Computed values

compound	system	theory	remark	result
InGaZnO$_4$ (amorphous)	reaction In-O + NH3 → In-NH2 + H-O of one molecule with one In-O bond, one In–O bond (2.09 Å, chosen for a low saddle-point energy), In under attack 5-fold coordinated by O, leaving O shared by 1 Zn and 2 In at 93° and 132° to the bond	transition-state theory on r2SCAN+rVV10	not checked against measurements; a learned potential made the glass; other bonds change too; the search is unsure in glasses with a metal; rough, as the saddle's unstable mode wasn't resolved; includes a lasting rearrangement of the glass; a higher saddle may lie on the way; no tunnelling or back reaction	log10 of the rate per bond in s⁻¹ (in equilibrium with the gas at 1 bar, 400 °C) -1.4; log10 of the rate per bond in s⁻¹ (in equilibrium with the gas at 1 bar, 900 °C) 1.0
Nb$_2$O$_5$ (amorphous)	reaction Nb-O + H2S → Nb-SH + H-O of one molecule with one Nb-O bond, site selected as typical, Nb–O distance 2.01 Å, first shell of 5 O for the attacked Nb and 2 Nb for the leaving O, Nb–O–Nb = 141°	transition-state theory on r2SCAN+rVV10	not checked against measurements; a learned potential made the glass; other bonds change too; the search is unsure in glasses with a metal; the attacked bond doesn't fully break; no tunnelling or back reaction	log10 of the rate per bond in s⁻¹ (in equilibrium with the gas at 1 bar, 400 °C) -2.9; log10 of the rate per bond in s⁻¹ (in equilibrium with the gas at 1 bar, 900 °C) 0.5
hydrogenated amorphous silicon, with 10% H (modelled as H12Si108)	reaction Si-H + NH3 → Si-NH2 + H2 of one molecule with one Si-H bond, at one 1.5 Å bond picked as typical, with the attacked Si bonded to H at 1.50, Si at 2.33, Si at 2.35 and Si at 2.48 Å, and the leaving H to 1 Si	transition-state theory on r2SCAN+rVV10	not checked against measurements; a learned potential made the glass; other bonds change too; some cells of the glass have a lower form; the highest of 2 saddles; no tunnelling or back reaction	log10 of the rate per bond in s⁻¹ (in equilibrium with the gas at 1 bar, 400 °C) -3.3; log10 of the rate per bond in s⁻¹ (in equilibrium with the gas at 1 bar, 900 °C) 0.3
Zn$_2$SiO$_4$ (amorphous)	reaction Zn-O + CH3OH → Zn-OCH3 + H-O of one molecule with one Zn-O bond, one representative bond of length 1.97 Å between the attacked Zn (bound to 4 O) and the departing O (bound to 1 Si and 2 Zn, at 117° and 130° to the bond)	transition-state theory on r2SCAN+rVV10	not checked against measurements; a learned potential made the glass; other bonds change too; may be several orders of magnitude too high; the search is unsure in glasses with a metal; rough, as the saddle's unstable mode wasn't resolved; leaves out any barrier to the bond's final parting; includes a lasting rearrangement of the glass; no tunnelling or back reaction	log10 of the rate per bond in s⁻¹ (in equilibrium with the gas at 1 bar, 25 °C) -36.4
ZrSiO$_4$ (amorphous)	reaction Zr-O + NH3 → Zr-NH2 + H-O of one molecule with one Zr-O bond, one representative bond of length 2.19 Å between the attacked Zr (bound to 7 O) and the departing O (bound to 1 Si and 2 Zr, at 102° and 105° to the bond)	transition-state theory on r2SCAN+rVV10	not checked against measurements; a learned potential made the glass; other bonds change too; the search is unsure in glasses with a metal; leaves out any barrier to the bond's final parting; includes a lasting rearrangement of the glass; no tunnelling or back reaction	log10 of the rate per bond in s⁻¹ (in equilibrium with the gas at 1 bar, 400 °C) -9.3; log10 of the rate per bond in s⁻¹ (in equilibrium with the gas at 1 bar, 900 °C) -3.3
HfSiO$_4$ (amorphous)	reaction Si-O + NH3 → Si-NH2 + H-O of one molecule with one Si-O bond, site selected as typical, Si–O distance 1.62 Å, first shell of 4 O for the attacked Si and 2 Si for the leaving O, Si–O–Si = 138°	transition-state theory on r2SCAN+rVV10	not checked against measurements; a learned potential made the glass; other bonds change too; the search is unsure in glasses with a metal; no tunnelling or back reaction	log10 of the rate per bond in s⁻¹ (in equilibrium with the gas at 1 bar, 400 °C) -11.5; log10 of the rate per bond in s⁻¹ (in equilibrium with the gas at 1 bar, 900 °C) -4.3
ZrO$_2$ (amorphous)	reaction Zr-O + H2S → Zr-SH + H-O of one molecule with one Zr-O bond, one reaction site selected for a low transition state, bond length 2.23 Å, 6 O on the attacked Zr, 4 Zr on the leaving O, angles to that bond at O of 96°, 100° and 121°	transition-state theory on r2SCAN+rVV10	not checked against measurements; a learned potential made the glass; other bonds change too; may be several orders of magnitude too high; the search is unsure in glasses with a metal; the attacked bond doesn't fully break; no tunnelling or back reaction	log10 of the rate per bond in s⁻¹ (in equilibrium with the gas at 1 bar, 25 °C) -13.2
Na$_2$Si$_2$O$_5$ (amorphous)	reaction Si-O + HF → Si-F + H-O of one molecule with one Si-O bond, site selected as typical, Si–O distance 1.64 Å, first shell of 4 O for the attacked Si and 2 Si for the leaving O, Si–O–Si = 130°	transition-state theory on r2SCAN+rVV10	not checked against measurements; a learned potential made the glass; other bonds change too; the search is unsure in glasses with a metal; the highest of 2 saddles; no tunnelling or back reaction	log10 of the rate per bond in s⁻¹ (in equilibrium with the gas at 1 bar, 400 °C) -1.0; log10 of the rate per bond in s⁻¹ (in equilibrium with the gas at 1 bar, 900 °C) 2.2